RPBE on r²SCAN geometries gives Os in solid solution in hexagonal N1 V1 [P-6m2] (element-rich limits at μ_i = μ_i(pure element) or where a vacancy formation energy reaches zero, other compounds neglected) (remark: the same calculation in r2SCAN missed its lab check) an activation energy for V-vacancy-mediated diffusion at equilibrium under V-rich conditions, referenced to the most stable site of 6.27 eV and an activation energy for V-vacancy-mediated diffusion at equilibrium under N-rich conditions, referenced to the most stable site of 4.32 eV.